DFT results

formula  system  method  remark  DOS near E$_{F}$ (about ±0.4 eV) [states/eV per atom]
half-Heusler ErPdSb  substitutional Ir on the Pd site, substituted fraction x = 1/8  HSE06  doubtful  0.156